At the r²SCAN level, B4Mo4Rh in Amm2 shows a net moment of 0.00 μB per atom.
At the r2SCAN+rVV10 level, AgCuPO4 in C2/m shows a net moment of 0.00 μB per atom.